Simulation summary

Q: What does RPBE give for C diffusion along the Σ7 (0001) twist grain boundary in hcp Ru (remark: the same calculation in r2SCAN missed its lab check)?
A: The activation energy Q for diffusion parallel to [31̄2̄0], incl. any defect formation is 1.77 eV, the activation energy Q for diffusion parallel to [1̄54̄0], incl. any defect formation is 1.77 eV, the activation energy in the easiest direction minus the bulk value is 0.37 eV and the ΔQ + E_seg for the direction of lowest activation energy, with ΔQ = Qgb − Q_bulk is -0.84 eV.

Task: estimate the r2SCAN result for S diffusion along the Σ13 (431)[-111] symmetric tilt grain boundary in fcc Cu (remark: this method missed its lab check).
Answer: activation energy Q for diffusion parallel to [25̄7], incl. any defect formation 1.33 eV

Task: estimate the r2SCAN result for Ru diffusion along the coincidence interface of Mo(001) with TiN(001) (matched at 8:9 surface cells, rotated by 45°, TiN strained by -0.7% and -0.7%) (remark: this method missed its lab check; an idealized interface).
Answer: activation energy Q for diffusion parallel to [010], incl. any defect formation 3.49 eV, activation energy Q for diffusion parallel to [1̄00], incl. any defect formation 3.49 eV, activation energy in the easiest direction minus the bulk value -0.43 eV and ΔQ + E_seg for the direction of lowest activation energy, with ΔQ = Qgb − Q_bulk -2.46 eV

Q: What does RPBE give for diffusion of Ar through the fcc Rh lattice (remark: the same calculation in r2SCAN missed its lab check)?
A: The sum of migration energy and any defect formation energy is 2.54 eV.

Q: What does PBEsol give for Mo diffusing along the Rh(111)/TiN(111) CSL interface (N termination) (matched at 16:13 surface cells, rotated by 13.9°, TiN strained by -0.4% and -0.4%) (remark: the same calculation in r2SCAN missed its lab check; an idealized interface)?
A: The activation energy Q for diffusion parallel to [1̄01], incl. any defect formation is 3.33 eV, the activation energy Q for diffusion parallel to [12̄1], incl. any defect formation is 3.33 eV, the activation energy in the easiest direction minus the bulk value is -0.90 eV and the ΔQ + E_seg for the direction of lowest activation energy, with ΔQ = Qgb − Q_bulk is -1.61 eV.

Task: estimate the PBEsol result for diffusive transport of O in a bulk bcc Mo matrix (remark: the same calculation in r2SCAN missed its lab check; the path in the bulk is nearly flat, and its top is unsure).
Answer: sum of migration energy and any defect formation energy 0.07 eV

Q: What does RPBE+D4 give for Ag diffusion along the coincidence interface of Cu(111) with two sheets of graphene (matched at 12:13 surface cells, rotated by 16.1°, graphene strained by -1.5% and -1.5%) (remark: the same calculation in r2SCAN missed its lab check; an idealized interface)?
A: The activation energy Q for diffusion parallel to [1̄01], incl. any defect formation is 1.82 eV and the activation energy Q for diffusion parallel to [12̄1], incl. any defect formation is 1.82 eV.

Q: What does RPBE give for Ti diffusion along the Σ5 (001) twist grain boundary in fcc Ir (remark: the same calculation in r2SCAN missed its lab check)?
A: The activation energy Q for diffusion parallel to [310], incl. any defect formation is 2.53 eV, the activation energy Q for diffusion parallel to [1̄30], incl. any defect formation is 2.55 eV, the activation energy in the easiest direction minus the bulk value is -1.63 eV and the ΔQ + E_seg for the direction of lowest activation energy, with ΔQ = Qgb − Q_bulk is -1.80 eV.

Q: What does RPBE give for F diffusion along the coincident-site Rh(111)/Si₃N₄(0001) heterointerface (β-Si₃N₄) (matched at 25:3 surface cells, rotated by 30°, Si3N4 strained by 2% and 2%) (remark: the same calculation in r2SCAN missed its lab check; an idealized interface; metastable, as the host can rebuild around the defect)?
A: The activation energy Q for diffusion parallel to [1̄01], incl. any defect formation is 2.11 eV, the activation energy Q for diffusion parallel to [12̄1], incl. any defect formation is 2.11 eV, the activation energy in the easiest direction minus the bulk value is -0.21 eV and the ΔQ + E_seg for the direction of lowest activation energy, with ΔQ = Qgb − Q_bulk is -3.40 eV.

Task: estimate the r2SCAN result for P diffusion along the coincidence interface of Ir(111) with Si-terminated 3C-SiC(111) (matched at 4:3 surface cells, rotated by 30°, SiC strained by 1.9% and 1.9%) (remark: this method missed its lab check; an idealized interface).
Answer: activation energy Q for diffusion parallel to [1̄01], incl. any defect formation 2.93 eV, activation energy Q for diffusion parallel to [12̄1], incl. any defect formation 2.93 eV, activation energy in the easiest direction minus the bulk value 0.80 eV and ΔQ + E_seg for the direction of lowest activation energy, with ΔQ = Qgb − Q_bulk -0.68 eV

Task: estimate the PBEsol result for F interface diffusion at the Cu(111) ∥ Ru(0001) CSL interface (matched at 13:12 surface cells, rotated by 16.1°, Ru strained by -2.7% and -2.7%) (remark: the same calculation in r2SCAN missed its lab check; an idealized interface).
Answer: activation energy Q for diffusion parallel to [1̄01], incl. any defect formation 1.48 eV, activation energy Q for diffusion parallel to [12̄1], incl. any defect formation 1.48 eV, activation energy in the easiest direction minus the bulk value 0.27 eV and ΔQ + E_seg for the direction of lowest activation energy, with ΔQ = Qgb − Q_bulk -0.22 eV

Q: What does PBEsol give for Zn diffusion along the coincidence interface of Cu(111) with O-terminated α-quartz SiO2(0001) (matched at 4:1 surface cells, rotated by 0°, SiO2 strained by 2.8% and 2.8%) (remark: the same calculation in r2SCAN missed its lab check; an idealized interface; may depend on the cell's width)?
A: The activation energy Q for diffusion parallel to [1̄01], incl. any defect formation is 1.18 eV, the activation energy Q for diffusion parallel to [12̄1], incl. any defect formation is 1.18 eV, the activation energy in the easiest direction minus the bulk value is -0.83 eV and the ΔQ + E_seg for the direction of lowest activation energy, with ΔQ = Qgb − Q_bulk is -1.35 eV.

Q: What does r2SCAN+rVV10 give for O diffusion along the coincidence interface of Mo(110) with two sheets of graphene (matched at 16:22 surface cells, rotated by 6.2°, graphene strained by -0.1% and -2.6%) (remark: the same calculation in r2SCAN missed its lab check; an idealized interface)?
A: The activation energy Q for diffusion parallel to [1̄11], incl. any defect formation is 1.79 eV and the activation energy Q for diffusion parallel to [11̄2], incl. any defect formation is 1.79 eV.

Task: estimate the r2SCAN result for intergranular diffusion of C along the Σ9 (221)[11̄0] symmetric tilt boundary in fcc Au (remark: this method missed its lab check).
Answer: activation energy Q for diffusion parallel to [11̄0], incl. any defect formation 0.43 eV, activation energy Q for diffusion parallel to [114̄], incl. any defect formation 0.70 eV, activation energy in the easiest direction minus the bulk value -0.09 eV and ΔQ + E_seg for the direction of lowest activation energy, with ΔQ = Qgb − Q_bulk -0.67 eV

Q: What does PBEsol give for S diffusion along the coincidence interface of Rh(111) with O-terminated α-quartz SiO₂(0001) (matched at 13:4 surface cells, rotated by 13.9°, SiO2 strained by -1.5% and -1.5%) (remark: the same calculation in r2SCAN missed its lab check; an idealized interface)?
A: The activation energy Q for diffusion parallel to [1̄01], incl. any defect formation is 1.97 eV, the activation energy Q for diffusion parallel to [12̄1], incl. any defect formation is 1.97 eV, the activation energy in the easiest direction minus the bulk value is -0.54 eV and the ΔQ + E_seg for the direction of lowest activation energy, with ΔQ = Qgb − Q_bulk is -2.50 eV.

Task: estimate the PBEsol result for Ag diffusing along the Cu(111)/TiN(111) CSL interface (N termination) (matched at 4:3 surface cells, rotated by 30°, TiN strained by -2.4% and -2.4%) (remark: the same calculation in r2SCAN missed its lab check; an idealized interface).
Answer: activation energy Q for diffusion parallel to [1̄01], incl. any defect formation 1.29 eV, activation energy Q for diffusion parallel to [12̄1], incl. any defect formation 1.29 eV, activation energy in the easiest direction minus the bulk value -0.63 eV and ΔQ + E_seg for the direction of lowest activation energy, with ΔQ = Qgb − Q_bulk -0.68 eV

Task: estimate the RPBE result for Mn diffusion along the Cu(111)/N-terminated WC-type TaN(0001) coincidence interface (matched at 4:3 surface cells, rotated by 30°, TaN strained by -0.6% and -0.6%) (remark: the same calculation in r2SCAN missed its lab check; an idealized interface).
Answer: activation energy Q for diffusion parallel to [1̄01], incl. any defect formation 0.92 eV, activation energy Q for diffusion parallel to [12̄1], incl. any defect formation 0.92 eV, activation energy in the easiest direction minus the bulk value -0.73 eV and ΔQ + E_seg for the direction of lowest activation energy, with ΔQ = Qgb − Q_bulk -1.58 eV